## aqueous cleavage of the In-O bond of In(OH)2(H2O)-OSn(OH)3 (a cluster model of an oxide of In, Ga, Zn or Sn, such as IGZO or ITO) by H2O2 (keeping its O-O bond), 3 added explicit waters, c(etchant) = 1 mol/L, via initial addition of the new group to the metal
r²SCAN-D4/SMD//B3LYP-D4 results
remark: this method missed its lab check; the change with temperature is unreliable; the metal has fewer neighbors than in many solids, so may react far more easily than its film; the metal may hold too few waters; ωB97M-V's barriers on metals are below measured ones; forms with a further bridge, which can be much lower, were left out
log10 of the pseudo-first-order Eyring rate constant per bond in s⁻¹ at 80 °C and 1 mol/L etchant: 7.5

## amorphous In-Ga-Zn oxide (In:Ga:Zn = 5:1:6), O atom (neighbours Zn at 1.91 Å (which has 4 O), Zn at 1.95 Å (4 O), Zn at 1.96 Å (5 O), Zn at 2.34 Å (5 O)), defect-free, quenched sample 1, 1 eV broadening, energy scale calibrated to ZnO's measured peak
LAK with a full core hole on r²SCAN geometries results
remark: such values missed their lab check; a learned potential made the glass
O K-edge absorption onset at a cross section of 0.25 Mb: 531.56 eV
normalized first moment of the O K-edge XAS spectrum over 528–548 eV: 538.51 eV
position of the 1st of 2 absorption peaks at the O K edge: 534.3 eV
O K-edge absorption peak energy (2nd of 2 peaks): 544.0 eV

## the gas-phase reaction Pt(MeCp)Me3 + H2 → PtHMe3 + MeCpH
transition-state theory on CCSD(T)//PBE0-D3(BJ) results
remark: not checked against measurements; the saddle lies below the separated products; a species has a lower, rearranged form; oxidative addition wasn't searched
log10 k_eff (s⁻¹) per molecule at 100 Pa co-reactant pressure and 200 °C: -15.0
log10 k_eff (s⁻¹) per molecule at 100 Pa co-reactant pressure and 300 °C: -11.7
log10 k_eff (s⁻¹) per molecule at 100 Pa co-reactant pressure and 400 °C: -9.4

## amorphous InGaZnO_x (In/Ga/Zn molar ratio 3/1/2), O atom (bonded to 4 In at 2.07 to 2.54 Å), defect-free, melt-quenched sample 2
HSE06 on r²SCAN geometries results
remark: such values missed their lab check; a learned potential made the glass
¹⁷O C_Q: 3.38 MHz

## pristine β-Si3N4(0001), surface Si atom (bonded to 3 N, and to C of the adsorbate; 0.2 Å below the adsorbate-free surface's top heavy atom; one of 3 alike) beside reacted GaMe3 (split into Ga (on N) and 3 × CH3 (on Si)), at a coverage of 0.67/nm²
HSE06 ΔSCF on r²SCAN+rVV10 geometries results
remark: its lab check passed, but had no case like this; the surface is metastable, as it has a lower form; other products may be lower
EB(Si 2p3/2) (adsorbate-free surface E_vac = 0, calibrated to one experimental line): 107.01 eV
ΔEB(Si 2p3/2) relative to the substrate line: 0.20 eV

## EtI adsorbed on TiN(111), with a full layer of NH in the places of the next N, coverage 1.08 per nm², intact
r²SCAN+rVV10 results
remark: an idealized termination
Bader charge on the adsorbate (net, positive for electron loss): 0.00 e
adsorption-induced work function change: 0.27 eV

## gas-phase dissociation GaMe2(GeH3) → GaMe2 + GeH3
ωB97M-V//ωB97X-D3(BJ) results
remark: not checked against measurements
bond strength (BDE, 0 K): 2.85 eV

## ruthenium (space group P6_3/mmc), [1-100]-oriented open step edge on the (0001) face, non-reconstructed (1 1 -2 11) vicinal with single-height steps separating terraces of width 7.4 Å, per-step average over the alternating pair
LDA on rescaled PBEsol geometries results
remark: such dipoles came out smaller than the few measured ones
step dipole moment per repeat unit (positive when it reduces the work function): 0.396 D

## a-TiO2 with an OH site density of 4.1 sites/nm², reaction O-H* + Ru(cymene)(chd) → O-Ru(cymene)(chd·H)* (Ru(cymene)(chd) = (1,3-cyclohexadiene)(p-cymene)ruthenium), 10 Pa gas pressure, 1.46 nm² cell
transition-state theory on rev-vdW-DF2//r²SCAN+rVV10 results
remark: this method missed its lab check on sticking probabilities; a lower path may exist; one patch of a glass that a learned potential made
activation energy for reaction out of the adsorbed state from the Arrhenius equation at 250 °C: 0.33 eV
log10 of the forward rate constant from the adsorbed state (s⁻¹) at 250 °C: 8.5
lg(k_rev/s⁻¹), T = 250 °C: 6.3
log10 of the forward rate per site in s⁻¹ at 250 °C, ignoring the reverse reaction: 3.5

## the reaction Al(CH3CH(CH2)CH3)3* + TiBr4* → Al(CH3CH(CH2)CH3)3Br* + TiBr3* on Al-terminated Al3Ti(110)
rev-vdW-DF2 results
remark: this method puts whole depositions too far uphill; the program warned about an electronic state
energy change of the surface reaction, each species adsorbed on its own: 0.19 eV

## amorphous In-Zn mixed oxide with a molar In-to-Zn ratio of 1:3, O atom (bonded to 1 In and 4 Zn; 3.93 Å from the defect) at an O vacancy (charge 0; the missing O was bonded to 1 In and 3 Zn; nearest metals Zn at 1.8 Å, Zn at 1.8 Å, Zn at 1.8 Å, In at 2.2 Å and Zn at 3.1 Å)
r2SCAN meta-GGA results
remark: not checked against measurements; a learned potential made the glass; includes a lasting rearrangement of the glass; with the core hole its sign may differ
O 1s binding energy shift without final-state effects, relative to the O average in the defect-free film: -0.11 eV
initial-state contribution to the O 1s binding energy shift, referenced to the same atom with no defect present: 0.03 eV

## InGaZnO4 in the amorphous state, O atom (bonded to 2 In and 1 Zn at 1.97 to 2.10 Å), defect-free, melt-quenched sample 6
r2SCAN meta-GGA results
remark: such values missed their lab check; a learned potential made the glass
¹⁷O C_Q: 3.94 MHz
ηQ: 0.67

## H at an interstitial site in amorphous In-Ga-Zn oxide (In:Ga:Zn = 1:4:1 at. ratio), realization no. 7 of the 174-atom cell
HSE06 (relaxed in HSE06) + transition-state theory with r²SCAN prefactors results
remark: a learned potential made the glass; the activation energy is too high, to judge by measurements
common logarithm of the defect's effective diffusion coefficient in cm² s⁻¹, 100 °C, EF = EC, trapping at charge -1 included: -18.7
common logarithm of the defect's effective diffusion coefficient in cm² s⁻¹, 200 °C, EF = EC, trapping at charge -1 included: -15.2
common logarithm of the defect's effective diffusion coefficient in cm² s⁻¹, 300 °C, EF = EC, trapping at charge -1 included: -12.9
common logarithm of the defect's effective diffusion coefficient in cm² s⁻¹, 400 °C, EF = EC, trapping at charge -1 included: -11.3

## Si–O bond cleavage in Si(OSiH3)2F-OSiH3 (a cluster model of SiO2) by H3PO4 in aqueous solution, associative attack at 1 molar etchant, with 3 more water molecules included explicitly
PBE0-D3(BJ)/SMD//B3LYP-D4 results
remark: this method missed its lab check
ΔG‡(25 °C, largest rise from reactants or any earlier minimum): 57.8 kJ/mol
log10 of the pseudo-first-order Eyring rate constant per bond in s⁻¹ at 25 °C and 1 mol/L etchant: 2.7

## cubic diamond (carbon), substitutional Se impurity, ground-state structure at each charge state q
HSE06 hybrid DFT results
trace of the relaxation volume tensor for q = +2, EF at the VBM: 11.2 Å³
V_rel (q = +2, EF = CBM): 12.9 Å³
slope of defect formation energy vs. (001) biaxial tensile strain, charge state +2, Fermi level at VBM: -579 meV/%
slope of defect formation energy vs. tensile strain, uniaxial stress along [110], charge +2, Fermi level at the valence band edge: -286 meV/%

## α-quartz silica (space group P3_221), Fe replacing Si, q = +1, S = 3/2, approximately C2 symmetry
PBEsol on HSE06 geometries results
total spin population on the Fe atoms: 2.20 electrons
total spin population on the O atoms: 0.74 electrons
total spin population on the Si atoms: 0.06 electrons

## CuAu-I GaAlAs2, W at an interstitial site, atomically ordered alloy
HSE06 hybrid DFT results
remark: a lower state may be missing; spin-orbit coupling matters here, and is left out; less sure for a partly filled d or f shell; this method missed its lab check
(+2/+1) thermodynamic transition level above the valence band edge: 0.48 eV
(+2/+1) thermodynamic transition level below the conduction band edge: 1.37 eV
(+1/0) thermodynamic transition level above the valence band edge: 0.97 eV
(+1/0) thermodynamic transition level below the conduction band edge: 0.88 eV

## clean copper (111) surface, reaction [C4H9S]* + HfCp2Cl2 → Cl* + [C4H9S]Hf(C5H5)2Cl (HfCp2Cl2 = dichlorobis(cyclopentadienyl)hafnium) at a full inhibitor layer of butanethiol (bound by BuSH → C4H9S* + ½ H2; 6.1 per nm²), less one molecule per cell,, 10 Pa gas pressure, 1.48 nm² cell
transition-state theory on rev-vdW-DF2//r²SCAN+rVV10 results
remark: not checked against measurements; an inhibitor lifts off the surface, over an unknown barrier; from a constrained structure, not a true saddle; the final products' energy is unknown; with estimated vibrations
log10(net TOF / s⁻¹) at 150 °C, without competing reactions: -35.7
log10(net TOF / s⁻¹) at 250 °C, without competing reactions: -29.1
log10(net TOF / s⁻¹) at 350 °C, without competing reactions: -24.6

## gas-phase ligand exchange Al(CH3CH(CH3)O)(CH3)2 + BH3 → AlH(CH3CH(CH3)O)(CH3) + BH2CH3
PBE0-D3(BJ)//ωB97X-D3(BJ) results
remark: not checked against measurements
reaction enthalpy ΔHr (298 K): -14.4 kJ/mol

## 4H-silicon carbide (space group P6_3mc), Fe at an interstitial site
DD-RSH-CAM results
remark: a lower state may be missing; this method missed its lab check on levels
emission bandwidth at 300 K for electron capture by a center of charge +2: 0.46 eV

## CF/hydroxylated m-HfO2(-111), OH density 2.3 nm⁻² terminal and 2.3 nm⁻² bridging, coverage 0.76 per nm², reacted: split into CO (with O from the surface, on Hf) and F (on Hf), 1 C-F bond opened
HSE06-D3//r²SCAN+rVV10 results
remark: not checked against measurements; other products may be lower
reactive adsorption energy relative to the gas-phase molecule (negative = exothermic): -3.89 eV

## Si2N2O (space group Cmc21), C on N's site next to a vacancy of O, charge +2, spin 1/2, about C1 symmetry, nucleus: O with 2 Si at 1.62 Å, 2.81 Å from the atom with the most spin
r²SCAN on HSE06 geometries results
remark: in a test radical the isotropic part was over 25% off the all-electron value
isotropic part of the ¹⁷O hyperfine tensor: -6.07 MHz
b(¹⁷O) in A∥ = a + 2b: -3.96 MHz

## HF2⁻ attack on a Si(OH)F2-OSiH3 cluster representing SiO2 with Si–O bond rupture in aqueous medium, associative attack at 1 molar etchant, with 2 more water molecules included explicitly
ωB97M-V/C-PCM//B3LYP-D4 results
remark: this method missed its lab check
Gibbs free energy of the third intermediate (adduct) relative to the separated reactants at 25 °C: -3.9 kJ/mol
TS4 Gibbs energy ΔG referenced to the separate reactants at 25 °C (Si–O bond rupture): -0.6 kJ/mol
G(product complex) − G(separated reactants) at 25 °C: -18.8 kJ/mol

## ion-pair process e⁻ + Ru(CO)4(PH3) → [Ru(CO)4]⁻ + [PH3]⁺ + e⁻ (gas phase)
PBE0-D3(BJ)//ωB97X-D3(BJ) results
remark: not checked against measurements
reaction threshold energy from thermochemistry at 0 K: 9.08 eV

## As_Rh in Rh(110) (site depth 1.2 Å), relaxed As position: off-site
rev-vdW-DF2 results
h_As above the clean-surface top atomic plane: 0.59 Å
As offset from the lattice site: 1.79 Å
As–Rh NN distance: 2.40 Å
As Bader charge: 0.18 e
largest atomic displacement in the host lattice: 0.04 Å

## iridium monosilicide (space group Pnma), unsupported nanowire of diameter 0.74 nm with its axis along [010], made, 10 atoms/cell, cell formula Ir5Si5
RPBE on rescaled r²SCAN geometries results
remark: functionals differ widely on its moments; its moments gain little, and may vanish with more k-points
largest local magnetic moment on any atom: 0.00 Bohr magnetons

## BN (space group F-43m), As on B's site, charge +1, 1 unpaired electron, no free-carrier scattering, 1e20 defects/cm³
HSE06 (partly with r²SCAN force constants) + T-matrix and Boltzmann transport results
remark: the same calculation in r2SCAN missed its lab check on dopants that give free carriers; the defect's scattering is probably a little low; leaves out scattering by the defect's spin or reorientation; from a small supercell, whose images affect the defect strongly
300 K lattice thermal conductivity with phonon MFPs boundary-limited to 20 nm: 55.1 W/mK
300 K lattice thermal conductivity with phonon MFPs boundary-limited to 100 nm: 126 W/mK
300 K lattice thermal conductivity with phonon MFPs boundary-limited to 1000 nm: 206 W/mK

## AlI3* on Mo(111)
RPBE//rev-vdW-DF2 results
remark: the same calculation in rev-vdW-DF2 missed its lab check on binding energies
harmonic Gibbs free energy of adsorption at 10 Pa and 200 °C: -2.02 eV
harmonic Gibbs free energy of adsorption at 10 Pa and 300 °C: -1.75 eV
harmonic Gibbs free energy of adsorption at 10 Pa and 400 °C: -1.48 eV

## Ru(CO)5(g) dissociating to Ru(CO)4(g) and CO(g)
ωB97M-V//ωB97X-D3(BJ) results
remark: not checked against measurements
bond strength (BDE, 0 K): 1.28 eV

## SiO2/Si(110) (model 2), O atom (bonded to 2 Si at 1.61 to 1.62 Å with an angle of 122°; 3.3 Å from the defect's centre; 0.5 Å into the amorphous SiO2 from the interface) at a Si dangling bond (backed by three Si, a centre of the Pb family) (charge 0; spin moment 1 μB; 2.2 Å into the Si from the interface) in a stack
PBEsol ΔSCF on HSE06 geometries results
remark: atoms' shifts narrowly missed their lab check; one small model of the interface
oxygen 1s chemical shift excluding final-state screening, referred to the average photoemission line inside the amorphous SiO2 film without the defect: -0.16 eV
core-hole screening part of the oxygen 1s XPS peak shift from the mean position inside the defect-free amorphous SiO2 layer: -0.91 eV

## gas-phase silylation Cu(P(CH3)3)(acac) + SiH4 → Cu(P(CH3)3)(SiH3) + Hacac, Hacac: acetylacetone (enol), acac: acetylacetonate
ωB97M-V//ωB97X-D3(BJ) results
remark: not checked against measurements
reaction enthalpy ΔHr (298 K): 84.5 kJ/mol
ΔG_rxn (100 °C, 1 bar): 73.4 kJ/mol
ΔG_rxn (200 °C, 1 bar): 70.3 kJ/mol
ΔG_rxn (300 °C, 1 bar): 67.1 kJ/mol
ΔG_rxn (400 °C, 1 bar): 63.9 kJ/mol

## gaseous AsO2Cl⁻, doublet, anion of: chlorodioxoarsenic
ωB97X-D3(BJ) results
zero-point energy: 0.176 eV